First-principles data

| Compound | System | Functional | Remark | Quadrupole coupling C_Q of ¹⁷O [MHz] |
|---|---|---|---|---|
| reduced-density amorphous InGaZnO₄ (ρ = 5.24 g cm⁻³) | O atom (bonded to 2 In and 1 Zn; 3.19 Å from the defect) at interstitial H (charge -1; as H on metal; nearest metals Ga at 1.5 Å, Zn at 2.7 Å, Ga at 2.8 Å, Ga at 3.0 Å and In at 3.0 Å) | LAK on r²SCAN geometries | such values missed their lab check; a learned potential made the glass; usually not the lowest form at this charge | 4.36 |